According to harmonic transition-state theory on RPBE//rev-vdW-DF2, the reaction RuOF3* → RuOF2* + F* on Ru(0001) has a log10 of the forward rate coefficient in s⁻¹ at 200 °C of 7.8, a log10 of the forward rate coefficient in s⁻¹ at 300 °C of 8.6, a log10 of the forward rate coefficient in s⁻¹ at 400 °C of 9.2 and a log10 of the reverse rate constant in s⁻¹ at 300 °C, per site at unit coverages of 6.8.
According to harmonic transition-state theory on optB88-vdW//rev-vdW-DF2, the reaction TiCl4* + Si* → TiCl3* + SiCl* on Si-terminated C49-TiSi2(021) (axes a < c < b) (remark: the same calculation in rev-vdW-DF2 missed its lab check on barriers; the barrier may be too low, as DFT didn't follow the whole path; DFT didn't follow the whole path) has a log10 of the forward rate constant in s⁻¹ at 200 °C, per site at unit coverages of 7.4, a log10 of the forward rate constant in s⁻¹ at 300 °C, per site at unit coverages of 8.1 and a log10 of the forward rate constant in s⁻¹ at 400 °C, per site at unit coverages of 8.6.
At the harmonic transition-state theory on rev-vdW-DF2 level, the reaction BH2* → BH* + H* on Mo(111) (remark: this method missed its lab check on barriers) shows a log10 of the forward rate coefficient in s⁻¹ at 200 °C of 8.8, a log10 of the forward rate coefficient in s⁻¹ at 300 °C of 9.6, a log10 of the forward rate coefficient in s⁻¹ at 400 °C of 10.2 and a log10 of the reverse rate constant in s⁻¹ at 300 °C, per site at unit coverages of 9.0.
At the harmonic transition-state theory on r²SCAN+rVV10//rev-vdW-DF2 level, the reaction CHCHCHCHCO* + O* → CCHCHCHCO* + OH* on Rh(111) (remark: the same calculation in rev-vdW-DF2 missed its lab check on barriers; the slab's lower magnetic state isn't used) shows a log10 of the forward rate constant in s⁻¹ at 200 °C, per site at unit coverages of -2.5, a log10 of the forward rate constant in s⁻¹ at 300 °C, per site at unit coverages of 0.3, a log10 of the forward rate constant in s⁻¹ at 400 °C, per site at unit coverages of 2.3 and a log10 of the reverse rate constant in s⁻¹ at 300 °C, per site at unit coverages of 1.4.